Calculated properties

## monoclinic thallium indium telluride TlInTe (P21/c)
r2SCAN+rVV10 results
density: 7.90 g/cm³
energy above competing phases: 24 meV/atom
cohesive energy: 2.80 eV/atom
states at Fermi level: 0.02 per eV per atom

## monoclinic Se3SiSn (C2/m)
r2SCAN+rVV10 results
density: 4.81 g/cm³
energy above competing phases: 64 meV/atom
cohesive energy: 3.71 eV/atom

## tetragonal zirconium palladium antimonide Zr2PdSb3 (P-4m2)
r2SCAN+rVV10 results
density: 8.13 g/cm³
energy above competing phases: 77 meV/atom
cohesive energy: 4.82 eV/atom
states at Fermi level: 0.45 per eV per atom

## cubic platinum antimonide Pt7Sb (Fm-3m)
rev-vdW-DF2 results
density: 19.21 g/cm³
energy above competing phases: 17 meV/atom
states at Fermi level: 1.27 per eV per atom

## orthorhombic calcium scandium oxide Ca2ScO3 (Immm)
DFT (r2SCAN) results
density: 3.79 g/cm³
energy above competing phases: 92 meV/atom
cohesive energy: 5.92 eV/atom
states at Fermi level: 0.28 per eV per atom

## monoclinic Sr-Au compound Sr7Au5 (C2/m)
DFT (r2SCAN) results
density: 6.32 g/cm³
energy above competing phases: 40 meV/atom
cohesive energy: 3.15 eV/atom
states at Fermi level: 0.51 per eV per atom

## Ca3ErPd4 (P4/mmm)
DFT (r2SCAN) results
density: 6.93 g/cm³
energy above competing phases: 2 meV/atom
states at Fermi level: 0.35 per eV per atom

## orthorhombic Hf2N2S (Immm)
DFT (r2SCAN) results
density: 8.36 g/cm³
energy above competing phases: 44 meV/atom
cohesive energy: 7.00 eV/atom